Computed values

4H-SiC(0001) with one H on each top Si atom, recoil ejection of C from the surface, kick 50° from the outward normal at a random open azimuth to the C atom, which has 4 C-Si bonds to the surface and lies 2.10 Å below the highest atom, 0.98 nm² cell at 0 K, one trajectory after a recoil of 21.06 eV | r²SCAN molecular dynamics | force pulling the C back (at 4.67 fs) 5.93 eV/Å | force pulling the C back (at 10.02 fs) 0.75 eV/Å | force pulling the C back (at 16.2 fs) 1.49 eV/Å | force pulling the C back (at 22.5 fs) 2.15 eV/Å | force pulling the C back (at 28.93 fs) 1.52 eV/Å | force pulling the C back (at 37.51 fs) 1.73 eV/Å